Calculations on silicon-site magnesium next to silicon-site titanium in 4H-CSi (kk configuration on Si sites, total magnetic moment 1 μ_B for q = -1 and 0 μ_B for q = -2) with DD-r2SCAN yield a mass-weighted displacement ΔQ between charge states -1 and -2 of 0.79 amu^½ Å and a largest atomic displacement between the -1 and -2 charge states of 0.07 Å.